Simulation summary

Within r2SCAN meta-GGA, the (11-20) surface of AlSiCN (P3m1) (10.8 Å film) is found to have a calculated energy band gap of 2.30 eV. Within rVV10, CaS2C2O6F6 (R-3) is found to have a calculated energy band gap of 6.22 eV. Within HSE06 hybrid DFT, Mn4AuC2As (P-6m2) is found to have a calculated energy band gap of 0.00 eV. Within HSE06 hybrid DFT, TaW2Al (Immm) (remark: doubtful: it relaxed to a cell whose proportions differ from the given one's by over 8%) is found to have a calculated energy band gap of 0.00 eV. The (010) surface of Ni2AlP (P21/c) (8.2 Å film) was studied in HISS, where its calculated energy band gap equals 0.00 eV. A (11-20) film of YAu2In (about 9 Å thick (on the ordered crystal's own axes), with Pt for the outermost Au) was studied in DFT-LDA, where its calculated energy band gap equals 0.00 eV. Within PBEsol+D3, the (001) face of Rb2CdF4 (I4/mmm) (13.8-Å-thick slab) is found to have a calculated energy band gap of 3.97 eV. ordered Mg0.4Hg0.6Te0.5S0.3Se0.2 (C2) was studied in DFT (PBEsol) (remark: doubtful: the gap is so narrow that the bands may be crossed or inverted), where its calculated energy band gap equals 0.05 eV.